Computed values

Compound	Space group	System	Theory	Electron affinity [eV]
KScSe2	-	(11-20) film, about 14 Å thick (on the ordered crystal's own axes)	r2SCAN	2.84
tetragonal ordered GaP0.2As0.8	I-4m2	(1 0 0)-oriented surface, 7.9 Å film	WC	3.93
MgBe2Se3	Cc	(010) surface, 17.3 Å film	PBEsol	3.24
monoclinic IrCuS2	P2/m	(1 0 0)-oriented surface, 5.9 Å film	HSE06	3.10
tetragonal PH4I	P4/nmm	2D slab, 2 layers	r2SCAN+D4	3.19
orthorhombic ordered Hg0.2Zn0.8S0.8Se0.2	Imm2	(1 0 0)-oriented surface, 7.8 Å film	HSE06	3.78
orthorhombic ordered Cd0.5Zn0.5S	Pna21	(0 1 0)-oriented surface, 11.9 Å film	r2SCAN	3.88
monoclinic InCdAgS3	Cm	(0 1 0)-oriented surface, 6.1 Å film	HISS	3.96
triclinic LaSeO3F	P-1	(1 0 0)-oriented surface, 9.2 Å film	HSE06	1.96
orthorhombic Hg2MgSSe2	Cmc21	(1 1 0)-oriented surface, 12.6 Å film	mTASK	3.64
rhombohedral TlLuS2	R-3m	(11-20)-oriented surface, 7.7 Å film	PBEsol	3.16
Li9BiSb2	Immm	(001) surface, 13.9 Å film	TASK	1.53
trigonal Ba3Se2Po	P-3m1	(11-20)-oriented surface, 9.5 Å film	HISS+SOC	1.89
orthorhombic ordered In0.4Ga0.6As0.2Sb0.8	Imm2	(0 1 0)-oriented surface, 6.6 Å film	r2SCAN+D4	4.58
scheelite-type RbO4I	-	(0 0 1)-oriented surface, 6.5 Å film	SCAN	4.50
hexagonal CdBr2	P63mc	2D slab, 1 layer	HSE06+D3	3.55
Pt2SnSe6	-	Pb dopant on a Sn site in a sheet, 1 in 4	PBEsol	4.53
Sc2In3N5	R3m	(11-20) surface, 5.2 Å film	r2SCAN	3.61
hexagonal ScYCTe	P63mc	(11-20)-oriented surface, 3.7 Å film	GAM	2.70
MgGaNO	Pca21	(100) surface, 5.6 Å film	LDA	3.65
KCaBr3	R-3	(0001) surface, 14.3 Å film	PBEsol	3.08
trigonal ordered Al0.5Ga0.5N	P3m1	(11-20)-oriented surface, 6.3 Å film	PBEsol	3.65
SrScAgTe3	P21/m	(010) surface, 8.5 Å film	HISS+SOC	3.25
monoclinic ordered Hf0.6Zr0.4Se2	C2/m	2D slab, 2 layers	rVV10	5.21